DFT results

[rVV10] Al2B2P3N in No. 187: hole effective mass (harmonic mean over directions) = 0.972 m0
[DFT-PBEsol] LaLu5Sc2O12 in No. 8 (remark: doubtful): hole effective mass (harmonic mean over directions) = 2.313 m0
[DFT (r2SCAN)] ScInCd2Al2O8 in Pm (remark: doubtful): hole effective mass (harmonic mean over directions) = 3.421 m0
[GFN1-xTB (tight binding)] B4P3N in No. 215: hole effective mass (harmonic mean over directions) = 0.313 m0, shear modulus (VRH average) = 159.8 GPa, E_VRH = 376.8 GPa, maximum phonon frequency at Γ (simulation cell) = 831.2 cm⁻¹, E_mix (ref. BN and BP, both F-43m) = 303.8 meV atom⁻¹
[DFT-PBE] ordered GaP0.2As0.8 in No. 160: hole effective mass (harmonic mean over directions) = 0.065 m0, shear modulus (VRH average) = 42.47 GPa, E_VRH = 104.2 GPa, c11 = 127.0 GPa, c12 = 35.65 GPa
[PBE+D3(BJ)] InSe in No. 160, two-dimensional structure, 2L: hole effective mass (harmonic mean over directions) = 2.337 m0
[DFT (r2SCAN)] In2Ga4P2SbAs3 in No. 1: hole effective mass (harmonic mean over directions) = 0.117 m0, E_mix (ref. InGa2PAs2 and InGa2PSb2, both Imm2) = 10.46 meV atom⁻¹
[DFT-PBEsol] RbKHgO2 in Cmcm: hole effective mass (harmonic mean over directions) = 2.523 m0, E_mix (ref. K2HgO2 and Rb2HgO2, both I4/mmm) = 6.345 meV atom⁻¹